Crystal  Symmetry  Method  Result
C$_7$H$_{11}$KO$_9$S  #2  hybrid DFT (HSE06)  calculated minimum direct band gap 4.29 eV; calculated band gap with SOC 4.25 eV
Chevrel-phase EuMo$_6$Se$_8$  -  DFT (r2SCAN)  volume 21.4 Å3/atom
Rb$_2$La$_2$TiS$_6$  #12  hybrid DFT (HSE06)  calculated band-gap energy 2.54 eV
MgAg$_2$Sb  #139  DFT (r2SCAN)  absorption cross section per particle volume (C$_{abs}$/V) for a small sphere immersed in water, 400 to 700 nm 15 μm²/μm³; absorption cross section per particle volume (C$_{abs}$/V) for a small sphere immersed in water, 700 to 1350 nm 5.3 μm²/μm³
BaCuZn$_2$F$_8$  #2  DFT (r2SCAN)  magnetization 0.067 T
AgInHfTe3  Cmcm  r2SCAN+rVV10  heat of formation -0.53 eV atom⁻¹
NaIn2TiBr6  P-1  hybrid DFT (HSE06)  calculated band-gap energy 2.26 eV
TlRhUS$_3$  #63  DFT (r2SCAN)  V$_{zz}$(Tl) -10.6 ×10²¹ V/m²; Tl quadrupolar asymmetry parameter η$_Q$ 0.26; V$_{zz}$(Rh) 9.77 ×10²¹ V/m²; Rh quadrupolar asymmetry parameter η$_Q$ 0.67